First-principles data

Crystal & Space group & Method & Result \\
\hline
Y3In3HfSe8 & R-3m, No. 166 & r2SCAN+rVV10 & energy above hull (E_hull) 38 meV atom⁻¹; cohesive energy 4.78 eV per atom; mass density 5.47 g/cm^3; SOC-corrected formation energy -1.494 eV per atom \\
C14H20N2O2 & P21/c & r2SCAN+rVV10 & energy above hull (E_hull) 185 meV atom⁻¹; cohesive energy 4.62 eV per atom; mass density 1.38 g/cm^3 \\